{"formula": "Rb2CaTe2O6", "sg": "R-3m", "xc": "r2SCAN", "mean electron mass [electron masses]": 2.06}
{"formula": "silver copper sulfide AgCuS", "sg": "Cmcm", "case": "carriers: electrons", "xc": "HSE06 with spin-orbit coupling where it matters", "mean electron mass [electron masses]": 0.59}
{"formula": "calcium lead bromide CaPbBr4", "sg": "Fdd2", "xc": "r2SCAN", "mean electron mass [electron masses]": 0.95}
{"formula": "ordered Ba0.5Ca0.5S", "sg": "R-3m", "xc": "r2SCAN", "mean electron mass [electron masses]": 0.45}
{"formula": "chalcopyrite CuBSe2", "sg": "I-42d", "xc": "r2SCAN+rVV10", "mean electron mass [electron masses]": 0.44}
{"formula": "copper gallium sulfide Cu7Ga11S20", "sg": "P222", "xc": "r2SCAN", "mean electron mass [electron masses]": 0.27}
{"formula": "GeSi2N4", "sg": "P21/m", "xc": "r2SCAN", "mean electron mass [electron masses]": 0.44}
{"formula": "Zr3I4Br2", "sg": "Cm", "xc": "r2SCAN", "mean electron mass [electron masses]": 0.63}
{"formula": "lithium magnesium cadmium antimonide Li3MgCd2Sb3", "sg": "Imm2", "xc": "r2SCAN", "mean electron mass [electron masses]": 0.13}
{"formula": "PtSnS", "sg": "R3", "xc": "r2SCAN+rVV10", "mean electron mass [electron masses]": 0.86}
{"formula": "copper titanium telluride Cu4TiTe4", "sg": "P-43m", "xc": "r2SCAN", "mean electron mass [electron masses]": 2.78}
{"formula": "BaAg2Te2", "sg": "Pnma", "xc": "r2SCAN+rVV10", "mean electron mass [electron masses]": 0.48}
{"formula": "ThCa2P2Br2", "sg": "R-3m", "xc": "r2SCAN+rVV10, without spin-orbit coupling", "mean electron mass [electron masses]": 0.74}
{"formula": "beryllium gallium oxide BeGa2O4", "sg": "P21/m", "xc": "r2SCAN", "mean electron mass [electron masses]": 0.38}
{"formula": "cesium thallium chloride CsTlCl2", "sg": "Pm", "xc": "r2SCAN", "mean electron mass [electron masses]": 0.58}
{"formula": "ZnSrGeO4", "sg": "I-4", "xc": "r2SCAN", "mean electron mass [electron masses]": 0.39}
{"formula": "perovskite TiHgO3", "sg": "R-3c", "xc": "r2SCAN+rVV10", "mean electron mass [electron masses]": 0.47}
{"formula": "α-AgSbS2", "sg": "C2/c", "xc": "r2SCAN", "mean electron mass [electron masses]": 0.72}
{"formula": "Ca2AsI", "sg": "R-3m", "xc": "r2SCAN+rVV10", "mean electron mass [electron masses]": 0.45}
{"formula": "HgAg2SI2", "sg": "Cmc21", "xc": "r2SCAN+D4", "mean electron mass [electron masses]": 0.29}
{"formula": "InPbIBr2", "sg": "P-1", "xc": "r2SCAN", "mean electron mass [electron masses]": 0.87}
{"formula": "Zn2SeBr2", "sg": "Cmc21", "xc": "r2SCAN", "mean electron mass [electron masses]": 0.25}
{"formula": "2H-TaLiS2", "sg": "P63/mmc", "xc": "r2SCAN", "mean electron mass [electron masses]": 0.54}
{"formula": "ordered K0.5Li0.5AlSb", "sg": "P-6m2", "xc": "r2SCAN+rVV10", "mean electron mass [electron masses]": 0.35}